When a Ga atom (bonded to 4 O; 3.65 Å from the defect) at an O vacancy (charge 0; the missing O was bonded to 2 In, 1 Ga and 1 Zn; nearest metals Ga at 2.0 Å, Zn at 2.5 Å, In at 2.6 Å, In at 2.9 Å and Zn at 3.3 Å) in amorphous InGaZnO4 of low density (4.75 g/cm³) is calculated with DFT (r2SCAN) (remark: such values missed their lab check; a learned potential made the glass; the sign means little, as η is near 1), the quadrupole coupling C_Q of ⁷¹Ga is 20.0 MHz and the field-gradient asymmetry η is 0.97.
We ran LAK on r²SCAN geometries on a Zn atom (bonded to 4 O; 3.85 Å from the defect) at an O vacancy (charge +2; the missing O was bonded to 1 In, 1 Ga and 2 Zn; nearest metals Zn at 2.1 Å, Zn at 2.1 Å, In at 2.4 Å, Ga at 2.6 Å and In at 3.0 Å) in amorphous 2:1:3 indium-gallium-zinc oxide (remark: such values missed their lab check; a learned potential made the glass) and found that its quadrupole coupling C_Q of ⁶⁷Zn is 9.1 MHz.
When SiH4 on (110)-oriented tetragonal MoSi2 with a mixed Mo/Si terminating layer is calculated with optB88-vdW//rev-vdW-DF2 (remark: the same calculation in rev-vdW-DF2 missed its lab check on binding energies), the harmonic free energy of adsorption at 10 Pa (200 °C) is -0.06 eV, the harmonic free energy of adsorption at 10 Pa (300 °C) is 0.17 eV and the harmonic free energy of adsorption at 10 Pa (400 °C) is 0.40 eV.
When Re replacing Si in β-silicon nitride (space group P63/m) (total magnetization (μB): 1 for q = -2, 0 for q = -3) is calculated with DFT (r2SCAN) (remark: one charge is never the lowest (negative U); this method missed its lab check), the transition level above valence band (-2/-3) is 3.18 eV and the transition level below conduction band (-2/-3) is 1.81 eV.
We ran DFT (PBEsol) on an individual Ru adatom on the bare Ta-terminated (0001) face of θ-phase TaN (no chemical reaction with the support) (remark: the same calculation in r2SCAN+rVV10 missed its lab check) and found that its binding energy against the free atom (positive if bound) is 7.92 eV.
When the gas-phase reaction SiH3(OAc) → SiH3 + OAc is calculated with ωB97M(2)//PBE0-D3(BJ) (remark: not checked against measurements), the bond dissociation enthalpy at 298 K is 479.5 kJ/mol.
We ran harmonic transition-state theory on optB88-vdW//rev-vdW-DF2 on the dissociation of adsorbed CH3CH(CH3)CH3 into adsorbed CH3C(CH3)CH3 and H on Ru(10-15) (remark: the same calculation in rev-vdW-DF2 missed its lab check on barriers) and found that its log10 of the forward rate constant in s⁻¹ (200 °C) is 8.7, its log10 of the forward rate constant in s⁻¹ (300 °C) is 9.4, its log10 of the forward rate constant in s⁻¹ (400 °C) is 9.9, its log10 of the backward rate constant in s⁻¹ (300 °C, per site at unit coverages) is 6.9 and its log10 of the reaction probability per collision from the gas (300 °C) is -0.4.
We ran r²SCAN+rVV10 on an isolated slab with 2 metal-atom layers built from bulk ferroelectric Pca21 ZrO2 in the (111) orientation (polar c axis, 1×2 supercell, 1 O²⁻ added to the positive surface and as many removed from the negative surface per 92 Å² cell, surfaces labeled by the as-cut polarization) (remark: not checked against measurements; the film left that phase as it relaxed, and what it became depends on the search) and found that its change from the bulk in the spacing between cation layers 1 and 2 (counted from the polarization's positive face) is 0.6 %.